[PET-OMat-S (machine-learned potential)] FeAcNaH6 (space group P3m1), v(Na)^×, 54-atom cell, from the pure elements: E_f = 0.9 eV
[PBEsol] NbHf2TiO8 (space group Cmm2), v(Hf)^× (site 1 of 2), 24-atom cell, from the pure elements: E_f = 9.9 eV